Calculated properties

ordered Ba₀.₅Ca₀.₅Si₂ (space group C222₁, no. 20); HSE; ΔHf -0.35 eV atom⁻¹
CsSrCO₃F (space group P6̄m2, no. 187); GGA-PBEsol; Voigt–Reuss–Hill shear modulus 21.21 GPa; Hill-averaged Young's modulus 55.37 GPa; elastic stiffness constant C11 81.32 GPa; elastic stiffness constant C12 31.47 GPa; elastic stiffness constant C13 28.73 GPa
Mg2Cd4S3Se3 (space group P3m1), +2% biaxial strain in the (0001) plane, other dimensions held; PET-MAD-S 1.6 (machine-learned potential); E(ε) − E(0) 7.733 meV per atom; average in-plane stress (tensile positive) 2.270 GPa
WIr₃ (space group Pm3̄m, no. 221); HSE12; DOS within ~0.2 eV of EF 0.415 states/eV per atom; mean Fermi velocity ⟨vF⟩ 6.681 10⁵ m/s
Cs₂NaCaF₆ (space group Fm3̄m, no. 225), under 6 GPa; PET-MAD-S 1.6 (machine-learned potential); mean atomic volume 16.1 A^3/atom
Pd₃LiAg₂O₆ (space group P2/m, no. 10); r²SCAN; ΔHf -0.64 eV atom⁻¹
Ga₃NPSb (space group P3m1, no. 156), under 6 GPa; HSEsol (remark: doubtful); DOS within ~0.2 eV of EF 0.080 states/eV per atom
GaSi₅ (space group P3̄m1, no. 164); GGA-PBEsol (remark: doubtful); c-axis lattice parameter 13.66 angstrom